{"formula": "porous carbon-doped oxide (SiCOH) with a methyl-to-silicon ratio of 2:3 (Si27C18O45H54 supercell)", "case": "reaction Si-CH3 + HBr → Si-Br + CH4 of one molecule with one Si-CH3 bond, one site picked for a low-lying TS, d(Si–C) = 1.84 Å, attacked Si bound to 3 O + 1 C, leaving C to 3 H + 1 Si, ∠Si–C–X = 111°, 111°, 112°", "xc": "r2SCAN on r2SCAN+rVV10 geometries", "remark": "the same calculation in r2SCAN+rVV10 missed its lab check on reaction energies; the glass is a bond-switching model", "energy change on reaction (starting from the free gas and the empty glass, by-product lost to the gas phase, negative if energetically favoured) [eV]": -1.02}
{"formula": "reaction AlH(N(CH3)3)* → AlH* + N(CH3)3* on Al/Cu-terminated η2-CuAl(001) (axes b < c < a)", "xc": "optB88-vdW//rev-vdW-DF2", "remark": "this method puts whole depositions too far uphill", "ΔE of reaction with adsorbates at infinite separation [eV]": -0.18}
{"formula": "reaction Ti(CH3)2Cp2* + H* → Ti(CH3)Cp2* + CH4* on Si-terminated C49-TiSi2(021) (axes a < c < b)", "xc": "rev-vdW-DF2", "remark": "this method puts whole depositions too far uphill", "ΔE of reaction with adsorbates at infinite separation [eV]": -0.08}
{"formula": "CH3CH2OH* → CH2CH2OH* + H* on Ru(0001) with 0.6 p-cymene molecules per nm² preadsorbed", "case": "1.59 nm² cell, cymene: p-cymene", "xc": "RPBE//rev-vdW-DF2", "remark": "not checked against measurements", "ΔE of reaction with adsorbates at infinite separation [eV]": 0.21}
{"formula": "amorphous Si3N4 with 4.3 NH2 and 4.3 NH per nm²", "case": "etch step (*N)2(*NH)SiF + HCl(g) → (*N)(*NH)SiClF + *NH (HCl breaking the Si-N back bond (to *N)), at the Si that starts bonded to F at 1.61, N at 1.70, N at 1.78 and N at 1.82 Å, whose 1.78 Å bond breaks, 1.16 nm² cell", "xc": "r2SCAN+rVV10", "remark": "not checked against measurements; one patch of a glass that a learned potential made; one site of one small amorphous model; the surface is metastable, as it has a lower form", "relative energy of the product at the best site found (separated reactants as zero) [eV]": -1.56}
{"formula": "the reaction MeCpH* → (MeCp)* + H* on Hf/N-terminated HfN(100)", "case": "MeCpH: 1-methylcyclopentadiene", "xc": "r2SCAN+rVV10//rev-vdW-DF2", "remark": "not checked against measurements", "ΔE of reaction with adsorbates at infinite separation [eV]": -0.66}
{"formula": "CCHCHCHC* → CHCHC* + CHC* step on the ScSi(010) slab with Sc and Si in its terminating layer (bulk axis order c < a < b)", "xc": "RPBE//rev-vdW-DF2", "remark": "not checked against measurements", "ΔE of reaction with adsorbates at infinite separation [eV]": 0.47}
{"formula": "(110) surface of MgF2", "case": "ligand transfer F* + AlCl3 → Cl* + AlFCl2, which hands Cl to a top Mg atom (originally bonded to 5 F), 1.58 nm² surface cell", "xc": "rev-vdW-DF2//r2SCAN+rVV10", "remark": "not checked against measurements; the ligand ends on another atom", "ΔE_rxn from the most strongly bound state found to the separated products [eV]": 2.38}
{"formula": "OH-terminated SiO2(101) (α-cristobalite, single silanols, 4.9 OH nm⁻²)", "case": "etch step (*O)2SiCl2 + HCl(g) + H2O(g) → (*O)SiCl3 + *OH + H2O(g) (HCl breaking the Si-O back bond, with H2O as the proton's relay; once the site has reacted with 1 HCl), 1.63 nm² surface cell", "xc": "HSE06-D3(BJ)//r2SCAN+rVV10 with a ωB97M-V cluster correction", "remark": "not checked against measurements", "relative energy of the separated products (separated reactants = 0) [eV]": 0.62, "ΔE (separated reactants → adsorbed products) [eV]": 0.05}
{"formula": "Rh–hfac bond scission in Rh(hfac)* on rhodium(100), leaving Rh* and hfac*", "case": "hfac: hexafluoroacetylacetonate", "xc": "r2SCAN+rVV10//rev-vdW-DF2", "remark": "this method puts whole depositions too far uphill; a bond is so stretched that an adsorbate may be little more than its pieces", "ΔE of reaction with adsorbates at infinite separation [eV]": -0.02}
{"formula": "amorphous phase of Ga2O3", "case": "reaction Ga-O + HF → Ga-F + H-O of one molecule with one Ga-O bond, for one 1.78 Å Ga–O bond selected for low product energy, attacked Ga coordinated by 4 O, leaving O by 2 Ga, Ga–O–Ga angle 140°", "xc": "r2SCAN+rVV10", "remark": "this method missed its lab check on reaction energies; a learned potential made the glass; other bonds change too; the search is unsure in glasses with a metal; the molecule falls apart with no barrier; the attacked bond doesn't fully break", "reaction energy ΔE referenced to the isolated molecule and the bare glass, negative if favorable [eV]": -1.88}
{"formula": "H-H bond scission in adsorbed H2 to give 2 H* on Mo(321) precovered by 10.8 O nm⁻²", "case": "surface cell area 1.11 nm²", "xc": "RPBE//rev-vdW-DF2", "remark": "not checked against measurements", "ΔE of reaction with adsorbates at infinite separation [eV]": -0.99}
{"formula": "H-containing amorphous SiBCN (8 at.% H, simulated as Si28B24N54C8H10)", "case": "reaction B-C + HBr → B-Br + H-C of one molecule with one B-C bond, one typical scissile bond (1.57 Å), attack at B bearing 2 N and 1 C, leaving-group C attached to 2 B and 2 Si at 108°, 113° and 114° to the scissile bond", "xc": "r2SCAN+rVV10", "remark": "this method missed its lab check on reaction energies; the glass is a bond-switching model; this glass's gap and easiest reactions may be those of defects", "reaction energy ΔE referenced to the isolated molecule and the bare glass, negative if favorable [eV]": 1.67}
{"formula": "AlH(CH3)2* → AlH(CH3)* + CH3* on I-precovered (5.2 nm⁻²) Al/Sc-terminated Al3Sc(111)", "case": "surface cell area 1.16 nm²", "xc": "r2SCAN+rVV10//rev-vdW-DF2", "remark": "this method puts whole depositions too far uphill; an adsorbed state may be short-lived", "ΔE of reaction with adsorbates at infinite separation [eV]": -0.08}
{"formula": "reaction AlH(N(CH3)2)2* → Al(N(CH3)2)2* + H* on Al/Ru-terminated RuAl(110)", "xc": "rev-vdW-DF2", "remark": "this method puts whole depositions too far uphill", "ΔE of reaction with adsorbates at infinite separation [eV]": 0.21}
{"formula": "clean InN(11-20)", "case": "reaction GaCl3(g) → GaCl2* + Cl* (dissociative adsorption; GaCl2 goes to the In atom and Cl to the N atom) at two bonded surface atoms (bare In and bare N), 1.40 nm² cell", "xc": "rev-vdW-DF2//r2SCAN+rVV10", "remark": "not checked against measurements; other bonds change too", "E(product) − E(separated reactants) [eV]": -1.69}
{"formula": "reaction Mo((CH3)3CN)(N(CH3)2)2* → Mo(N(CH3)2)2* + (CH3)3CN* on Mo/Si-terminated tetragonal MoSi2(110)", "xc": "optB88-vdW//rev-vdW-DF2", "remark": "this method puts whole depositions too far uphill", "ΔE of reaction with adsorbates at infinite separation [eV]": -0.54}
{"formula": "otherwise clean GaSb(110)", "case": "reaction PH2* → PH* + H* (decomposition of an adsorbed fragment; the group's H moves to a surface Sb atom that is three or more bonds from its site, and its P atom bonds to a surface Ga atom that is two bonds from its site) at two bonded surface atoms (Ga-PH2 and Sb-H), 1.58 nm² cell", "xc": "r2SCAN+rVV10", "remark": "not checked against measurements; the surface rearranged as it relaxed", "reaction energy (ΔE_rxn) [eV]": 1.63, "best-site reaction energy to the product, among the sites sampled [eV]": 0.62}
{"formula": "Ge(111) with one Br on each top Ge atom", "case": "etch step (*Ge)2GeBr2 + F(g) → (*Ge)GeBr2F + *Ge• (F• breaking the Ge-Ge back bond; once the site has reacted with 1 Br2), 1.25 nm² surface cell", "xc": "HSE06-D3(BJ)//r2SCAN+rVV10", "remark": "not checked against measurements; an adsorbed atom starts beneath the surface; includes the strain of a crowded layer; other bonds change too", "energy of the product relative to the separated reactants [eV]": -4.73}
{"formula": "reaction CO* → C* + O* on Si-terminated ZrSi2(021) (axes c < a < b)", "xc": "rev-vdW-DF2", "remark": "not checked against measurements", "ΔE of reaction with adsorbates at infinite separation [eV]": -1.79}
{"formula": "CH3NH2(a) → CH3(a) + NH2(a) at the Al-terminated Ni2Al3(10-11) surface", "xc": "rev-vdW-DF2", "remark": "not checked against measurements", "ΔE of reaction with adsorbates at infinite separation [eV]": -1.54}
{"formula": "BPSG oxide with atomic ratios B/Si = 3/14 and P/Si = 2/14 (simulation cell Si28B6P4O75)", "case": "reaction P-O + CH3OH → P-OCH3 + H-O of one molecule with one P-O bond, at a representative 1.59 Å P–O bond, attacked P coordinated by 4 O, leaving O by 1 P and 1 Si, P–O–Si angle 129°", "xc": "r2SCAN on r2SCAN+rVV10 geometries", "remark": "the same calculation in r2SCAN+rVV10 missed its lab check on reaction energies; the glass is a bond-switching model", "reaction energy ΔE referenced to the isolated molecule and the bare glass, negative if favorable [eV]": 0.39}
{"formula": "bare α-Al2O3(0001)", "case": "reaction BCl3 → BCl2* + Cl* (dissociative adsorption), 1.37 nm² cell", "xc": "RPBE//r2SCAN+rVV10", "remark": "not checked against measurements; the product has a lower form", "E(product) − E(separated reactants) [eV]": -1.39}
{"formula": "the reaction CHCHCHCHCHO* + O* → CHCHCHCHCO* + OH* on Pt(111)", "xc": "optB88-vdW//rev-vdW-DF2", "remark": "not checked against measurements", "ΔE of reaction with adsorbates at infinite separation [eV]": -0.42}